DFT results

| crystal | system | functional | remark | result |
|---|---|---|---|---|
| SiH2(NHtBu)2 adsorbed on α-cristobalite SiO2(101) with 4.9 single silanols per nm² | coverage 0.61 per nm², intact | rev-vdW-DF2//r²SCAN+rVV10 | the same calculation in r2SCAN+rVV10 missed its lab check | ΔE_ads (negative means binding) -1.06 eV |
| HBr on Si(110) terminated by one H atom per surface Si atom | undissociated, 0.80 molecules/nm² | rev-vdW-DF2//r²SCAN+rVV10 | not checked against measurements | ΔE_ads (negative means binding) -0.15 eV |
| tBuOH adsorbed on bare TiN(100) | coverage 0.86 per nm², intact | vdW-DF2 | the same calculation in r2SCAN+rVV10 missed its lab check | ΔE_ads (negative means binding) -0.77 eV |
| tBuCOOH adsorbed on bare RuO2(110) | undissociated, 0.85 molecules/nm² | rev-vdW-DF2 | the same calculation in r2SCAN+rVV10 missed its lab check; at best metastable, as a reacted form is lower in r2SCAN+rVV10 | ΔE_ads (negative means binding) -0.84 eV |
| CH₃CH(CH₃)CHC(CH₃)CH₃ adsorbed on the Ru (0001) facet | - | optB88-vdW//rev-vdW-DF2 | the same calculation in rev-vdW-DF2 missed its lab check | binding energy to the surface (negative if bound) -1.28 eV; E_form using CH₄ gas and H₂ gas as references 3.77 eV |
| SiH₃(NiPr₂) adsorbed on the hydroxylated α-Al₂O₃ (0001) surface (15.3 bridging OH nm⁻²) | undissociated, 0.73 molecules/nm² | HSE06-D3//r²SCAN+rVV10 | not checked against measurements | ΔE_ads (negative means binding) -0.74 eV |
| Zr(OEt)4 adsorbed on bare Cu(111) | undissociated, 0.67 molecules/nm² | vdW-DF2 | the same calculation in r2SCAN+rVV10 missed its lab check; counts from the monomer, though the vapour can be largely dimers | ΔE_ads (negative means binding) -0.78 eV |
| H2S adsorbed on 4H-SiC(0001), with one H on each top Si atom | coverage 1.02 per nm², intact | HSE06-D3//r²SCAN+rVV10 | not checked against measurements | ΔE_ads (negative means binding) -0.18 eV |
| (2,4-dimethylpentadienyl)(ethylcyclopentadienyl)ruthenium adsorbed on bare α-MoO3(010) | coverage 0.77 per nm², intact | RPBE-D3//r²SCAN+rVV10 | not checked against measurements; electrons probably enter the slab's conduction band, so it's sensitive to the cell and method | ΔE_ads (negative means binding) -0.68 eV |
| CF₂ adsorbed on the hydroxylated monoclinic HfO₂ (001) surface (7.6 bridging OH/nm²) | undissociated, 0.95 molecules/nm² | RPBE-D3//r²SCAN+rVV10 | not checked against measurements; at best metastable, as a reacted form is lower in r2SCAN+rVV10 | ΔE_ads (negative means binding) -0.92 eV |
| NH₃ adsorbed on GaAs(100)-(2×2), ending in As dimers with one H each | undissociated, 0.78 molecules/nm² | ωB97M-V//r²SCAN+rVV10 | not checked against measurements | ΔE_ads (negative means binding) -0.38 eV |
| SiMe3(NHSiMe3) adsorbed on β-Si3N4(0001) with 6.0 F and 6.0 NH per nm² | coverage 0.67 per nm², intact | r²SCAN+rVV10 | not checked against measurements | ΔE_ads (negative means binding) -0.58 eV |
| tBuCOOH adsorbed on bare Mo(110) | undissociated, 0.89 molecules/nm² | r²SCAN+rVV10 | this method missed its lab check | ΔE_ads (negative means binding) -2.17 eV |
| AlH(N(CH3)2)2 adsorbed on Al-terminated RuAl(100) | - | optB88-vdW//rev-vdW-DF2 | the same calculation in rev-vdW-DF2 missed its lab check | binding energy to the surface (negative if bound) -3.35 eV; formation energy w.r.t. Al(s) + CH₄(g) + NH₃(g) + H₂(g) 0.03 eV |
| CF3COOH adsorbed on bare C54-TiSi2(001) | coverage 0.64 per nm², intact | r²SCAN+rVV10 | not checked against measurements; the thin slab distorts; the surface is metastable, as it has a lower form | ΔE_ads (negative means binding) -2.68 eV |
| AlMe2Cl adsorbed on bare Ta(110) | coverage 0.81 per nm², intact | vdW-DF2 | the same calculation in r2SCAN+rVV10 missed its lab check; counts from the monomer, though the vapour can be largely dimers; at best metastable, as a reacted form is lower in r2SCAN+rVV10 | ΔE_ads (negative means binding) -1.21 eV |